Computed values

1. ordered In0.5Ga0.5Sb (space group P3m1): PBE+D4 bulk modulus K 46 GPa
2. LiMn2Se4 (space group Fd-3m): SevenNet-0 (machine-learned potential) bulk modulus K 32 GPa
3. CoPd2NiGe4 (space group Pm): SevenNet-0 (machine-learned potential) (remark: doubtful: it relaxed to a cell whose proportions differ from the given one's by over 8%) bulk modulus K 96 GPa
4. ordered Cd0.5Hg0.5S (space group Pmn21), in the CdHgSe2 lattice: Stillinger-Weber (force field) bulk modulus K 46 GPa
5. ScInSi2O7 (space group C2): SevenNet-0 (machine-learned potential) bulk modulus K 150 GPa
6. L12-ordered NiPd3: EAM (force field) bulk modulus K 183 GPa
7. Sc3AuN (space group Pm-3m): DFT-LDA bulk modulus K 140 GPa
8. PtNiGeSi (space group Pm): PET-OMat-S (machine-learned potential) bulk modulus K 152 GPa
9. Ni2SbBr (space group P-4m2): PET-OMat-S (machine-learned potential) bulk modulus K 54 GPa
10. ordered Sn1.5Ge0.5SiN4 (space group Imm2): PET-OMAD-S (machine-learned potential) bulk modulus K 209 GPa
11. MoSiC2 (space group Ima2): PET-OMAD-S (machine-learned potential) bulk modulus K 215 GPa
12. SnSi5Ge6 (space group P3m1): GFN1-xTB (tight binding) bulk modulus K 72 GPa
13. ZrCr2MoN4 (space group P3m1): PET-OMat-S (machine-learned potential) (remark: not the ground state) bulk modulus K 231 GPa
14. TiTaRu2 (space group P4/mmm): GGA-PBE bulk modulus K 232 GPa
15. ZrAlC2 (space group P4/mmm): GGA-PBE bulk modulus K 188 GPa
16. Y5N3P2 (space group R-3m): PET-OMat-S (machine-learned potential) bulk modulus K 118 GPa
17. Li2ZrSeO6 (space group R3): PET-OMat-S+D3(BJ) (machine-learned potential) bulk modulus K 140 GPa
18. Ga3PAs2 (space group P3m1): PET-MAD-S 1.6 (machine-learned potential) bulk modulus K 67 GPa
19. ScGa2AlN4 (space group P-42m): GGA-PBE bulk modulus K 164 GPa
20. ordered Sr0.5Ca0.5SnO3 (space group P4/mmm): rigid-ion Morse (force field) bulk modulus K 157 GPa
21. PdNiSi (space group P63/mmc): PET-OMat-S (machine-learned potential) bulk modulus K 182 GPa
22. Cs2HfBr3I3 (space group R3m): SevenNet-l3i5 (machine-learned potential) bulk modulus K 7 GPa
23. Fe3Co2Ni (space group P-3m1): MACE-MPA-0 (machine-learned potential) bulk modulus K 191 GPa
24. TiMo (space group Pm-3m): r²SCAN bulk modulus K 181 GPa
25. Ba3LaSi8 (space group Cmmm): SevenNet-l3i5 (machine-learned potential) bulk modulus K 59 GPa
26. SbSe3 (space group P4/mmm): GGA-PBEsol bulk modulus K 75 GPa
27. In2GaAsSb2 (space group P3m1): optB88-vdW bulk modulus K 41 GPa
28. GaScSi2O7 (space group C2): GGA-PBE bulk modulus K 160 GPa
29. Ga2AlBN4 (space group R3m): PET-OMat-S (machine-learned potential) bulk modulus K 201 GPa
30. Fe13Mn3 (space group P4/mmm): PET-OMat-S (machine-learned potential) bulk modulus K 151 GPa
31. ZnFe2Se4 (space group Fd-3m): MACE-MPA-0 (machine-learned potential) bulk modulus K 59 GPa
32. ordered Sn0.5GeSi1.5N4 (space group Pm): PET-MAD-S 1.6 (machine-learned potential) bulk modulus K 173 GPa